Calculated properties

1. Ag2Ga2Se3S (space group C2): HSE06 hybrid DFT net moment 0.00 μB/atom
2. In7CrV8O32 (indium chromium vanadium oxide) (space group C2/m): HSE06 hybrid DFT (remark: the magnetic order is undecided) net moment 0.06 μB/atom
3. Hf2AlN MAX phase: DFT (PBEsol) net moment 0.00 μB/atom
4. intermetallic ZrWMo (space group Imma): r2SCAN meta-GGA net moment 0.00 μB/atom
5. V5Ru (space group Cmmm): r2SCAN meta-GGA (remark: the magnetic order is undecided) net moment 0.05 μB/atom
6. AgZnInTe3 (space group C2221): HSEsol net moment 0.00 μB/atom
7. DyReB4 (dysprosium rhenium boride) (space group Pbam): r2SCAN meta-GGA (remark: 4f moments left out) net moment 0.00 μB/atom
8. B16SbAs8P7 (space group I-4): r²SCANh net moment 0.00 μB/atom
9. CdC4N2H14Cl4 (space group P2_1/c): r²SCAN+D4 net moment 0.00 μB/atom
10. L12 Pt3Sn (space group Pm-3m): r2SCAN meta-GGA net moment 0.00 μB/atom
11. Mn2Fe(CN)6 (space group P-31m): r2SCAN meta-GGA net moment 0.00 μB/atom
12. intermetallic Ti3NbIr2 (space group Pmmm): r2SCAN meta-GGA net moment 0.00 μB/atom